Calculated properties

A neutral In vacancy in DyPt2In (P63/mmc) (In-rich) was studied in DFT (PBEsol), where its formation energy equals 2.3 eV.
Within r²SCAN+rVV10, the (40$\bar{1}$) surface plane of ScTeSe$_{4}$ (C2/m) is found to have a surface energy of 0.2 J/m².
Within r²SCAN+rVV10, TiGeSb (P4/nmm) is found to have a shear modulus of 89 GPa and a Young's modulus of 211 GPa.
Within DFT (r2SCAN), Sc6Fe2Tl (Immm) is found to have a calculated band gap of 0.0 eV.
Within DFT (r2SCAN), ScTa$_{2}$Al$_{4}$ (I4/mmm) is found to have a spin polarisation of the current, negative for the minority spin of 0.00 %, a lowest plasma frequency of any direction of 3.82 eV, a highest plasma frequency of any direction of 4.10 eV, a resistivity times mean free path of 18.2 10⁻¹⁶ Ω m², a resistivity times mean free path, along the best axis of 17.1 10⁻¹⁶ Ω m² and a resistivity times mean free path, along the worst axis of 18.8 10⁻¹⁶ Ω m².
Nitrogen in an interstitial position in Hf$_{7}$As$_{4}$ (C2/m) was studied in DFT (r2SCAN), where its binding energy of one added N atom equals 2.14 eV, its volume that one added N atom takes up equals 3.7 Å³ and its change of the cell's net moment with one N atom added equals -0.75 μB.
Within DFT (r2SCAN), the (100) surface of Mn5Ga2Si (I4/mmm) is found to have a work function of 4.5 eV.
Within BEEF-vdW, Ca$_{3}$Pd$_{2}$ (R$\bar{3}$) is found to have a density of 4.10 g/cm³ and a states at Fermi level of 0.42 per eV per atom.
Within DFT (r2SCAN), Rh$_{5}$Sn (Cmmm) is found to have a density of 11.96 g/cm³, an energy above competing phases of 36 meV/atom, a cohesive energy of 5.21 eV/atom and a states at Fermi level of 1.13 per eV per atom.
ScInS$_{3}$ (Cmc2$_{1}$) was studied in rev-vdW-DF2, where its density equals 3.65 g/cm³ and its energy above competing phases equals 49 meV/atom.
Within DFT (r2SCAN), CaS$_{2}$O$_{7}$ (P2$_{1}$/c) is found to have a net magnetic moment of 0.0 μB per atom.
Fe4Al3Si (P4/mmm) (no spin) was studied in DFT (r2SCAN), where its volume equals 11 Å³ per atom.
Lu$_{3}$PbC$_{2}$ (P6$_{3}$/mmc) was studied in DFT (r2SCAN) (remark: the magnetic order is undecided), where its largest atomic moment equals 0.16 μB, its magnetisation equals 0.05 T and its size of the spin polarisation at Fermi level equals 51 %.
The (100) surface plane of rock-salt ZrC (Fm$\bar{3}$m) was studied in DFT (r2SCAN) (remark: on (100), O next to Zr, H to C and Zr), where its barrier to splitting adsorbed H2O in r2SCAN equals 0.28 eV and its transition-state energy for splitting H2O in r2SCAN equals -0.381 eV.
Within RPBE, HfZr$_{5}$N$_{3}$ (Cmmm) (remark: −3.33 eV and −2.14 eV on other faces) is found to have an adsorption energy of CO by RPBE of -2.078 eV.
CuHgInTe$_{3}$ (Cm) was studied in r²SCAN+rVV10, where its density equals 6.72 g/cm³, its energy above competing phases equals 4 meV/atom, its cohesive energy equals 2.78 eV/atom and its states at Fermi level equals 0.00 per eV per atom.
Within DFT (r2SCAN), Mg$_{2}$PdCd$_{2}$ (I4/mmm) is found to have a bulk modulus of 67 GPa.
Within DFT (PBEsol), the (31-1) surface of Nb2Cr2C3 (C2/m) (no spin) is found to have a surface energy of 2.2 J/m².
Na$_{2}$Ti$_{6}$O$_{13}$ (C2/m) was studied in the study of doping limits (r²SCAN, against HSE06's band edges), where its n-type doping limit below the conduction-band bottom equals 0.27 eV and its p-type doping limit above the valence-band top equals 2.12 eV.
La3BO3N2 (Pnma) was studied in DFT (r2SCAN), where its shear modulus equals 57 GPa and its Young's modulus equals 149 GPa.
monoclinic RbTaO3 (C2/m) was studied in DFT (r2SCAN), where its calculated band gap equals 4.1 eV.
Within r²SCAN+rVV10, the (111) surface plane of Sc$_{5}$Cu$_{4}$Ag (P4/mmm) is found to have a work function of 3.6 eV.
A lithium dopant on a zinc site in CdZnSi$_{2}$As$_{4}$ (I$\bar{4}$) was studied in a hydrogen-like model (on r²SCAN's band mass) (remark: a hydrogen-like estimate), where its defect's acceptor level, above the valence-band top equals 0.03 eV and its defect's deepest level, from the nearer band edge equals 0.03 eV.
Ti$_{12}$Sn$_{3}$SiO$_{32}$ (C2) was studied in r²SCANh, where its calculated band gap with spin-orbit coupling equals 3.68 eV, its density equals 4.96 g/cm³ and its energy above competing phases equals 49 meV/atom.